Simulation summary

formula & space group & system & method & remark & ionisation energy [eV] \\
\hline
AlBN2 & R3m & (11-20) surface, 7.1 Å film & rev-vdW-DF2 & - & 5.05 \\
Rb2CaH4 & - & slab cut parallel to the (001) plane, about 15 Å thick, with Cl for the outermost H & DFT (PBEsol) & - & 5.12 \\
Ga2TeSe & Cm & sheet, 3 layers & PBE+D3(BJ) & doubtful & 4.50 \\
O3-NaCoO2 & R-3m & (11-20) surface, 10.1 Å film & DFT (PBE) & - & 3.35 \\
monoclinic Sn2AsPCl2 & Pm & freestanding sheet, 1 layer & rVV10 & doubtful & 5.77 \\
PbBr2 & - & sheet & DFT-LDA & - & 7.05 \\
ScAlN2 & R3m & (11-20) surface, 9.7 Å film & vdW-DF-cx & - & 4.04 \\
rhombohedral antimony(III) sulfide & R-3m & freestanding sheet, 3 layers & rev-vdW-DF2 & - & 5.79 \\
rhombohedral BiSbSe3 & R3m & freestanding sheet, 3 layers & PBE+D3(BJ) & doubtful & 5.24 \\
(11-20) trigonal Rb2PdC2 surface & P-3m1 & 8.0 Å film & DFT (PBEsol) & - & 2.78 \\
MoSTe & - & P substituting for S in a sheet, 8.33% P & HSE06 hybrid DFT & doubtful & 4.81 \\
WSeTe & - & neutral Se vacancy in a sheet, 36-atom cell & DFT (PBE) & doubtful & 5.21 \\